DFT results

MACE-MPA-0 (machine-learned potential) gives rhombohedral AlInO3 in R3c (-4.5% uniaxial strain along [11-20]) a softest optical mode frequency at q = 0 (negative if unstable) of 140.0 cm^-1.
DFT-HSE06 predicts that rhombohedral ordered SnTe1.5S0.5 in R-3m (on the lattice of Sn2Se3S) has a calculated energy band gap of 0.00 eV.
PBE+D3(BJ) gives monoclinic MgP2TiTe6 in C2 (remark: not the ground state) a magnetization M of 0.06 Bohr magnetons per atom.
DFT (LDA) gives D022 TiAl3 in I4/mmm a softest optical mode frequency at q = 0 (negative if unstable) of 203.2 cm^-1.
TASK predicts that monoclinic MnNiP2S6 in C2 has an orientationally averaged effective hole mass (harmonic average) of 0.951 m_0 and a largest single-site spin moment (m_max) of 4.387 μB.
DFT-PBE gives trigonal TaSiC2 in P3m1 a DOS within ~0.2 eV of EF of 0.489 states/eV per atom and a mean magnitude of the group velocity on the Fermi surface of 3.261 10⁵ m/s.
DFT-PBE predicts that PdNiSi2 in Pmn21 (+0.5% biaxial strain in the (100) plane) has a DOS within ~0.2 eV of EF of 0.275 states/eV per atom, a ΔE vs. the undeformed cell of 0.342 meV atom⁻¹ and a direction-averaged in-plane stress σip (positive for tension) of 0.743 GPa.
rev-vdW-DF2 gives trigonal Ge2SiC3 in P3m1 a cell length a of 2.868 Å, a unit-cell edge length c of 10.37 Å, a ρ_calc of 4.707 g/cm^3 and a mean NN distance of 1.857 Å.
AM05 predicts that trigonal BaMg2P2 in P-3m1 has a volume per atom of 25.0 A^3/atom.
DFT-PBEsol gives rhombohedral InGaZnO4 in R3m (-3.6% uniaxial strain along [0001]) (remark: doubtful: the differences between the cells may be largely numerical noise or rounding) an orientationally averaged effective hole mass (harmonic average) of 1.062 m_0.
revPBE+U gives rhombohedral SnCdSTe in R3m (on the lattice of PbCdSTe) (remark: doubtful) a DOS within ~0.2 eV of EF of 0.053 states/eV per atom.
DFT-PBEsol gives GeO2 in Pa-3 a Voigt–Reuss–Hill shear modulus of 153.8 GPa, a Young's modulus E in the Hill approximation of 384.8 GPa, a C11 of 458.7 GPa, a C12 of 156.7 GPa and a C44 of 155.7 GPa. Measurements on GeO2 (amorphous) find a shear modulus of 18 GPa. Measurements on GeO2 (amorphous, vitreous) find a Young's modulus of 43.3 GPa (298 K).